{"compound": "PtNi₂", "space_group": "Immm, no. 71", "method": "PBE", "remark": "doubtful: it includes the strain energy of another functional's geometry", "enthalpy of formation [eV per atom]": -0.06}
{"compound": "Al2PCl", "space_group": "Pmn21", "system": "sheet, 1 layer", "method": "SevenNet-0+D3(BJ) (machine-learned potential)", "enthalpy of formation [eV per atom]": -0.55}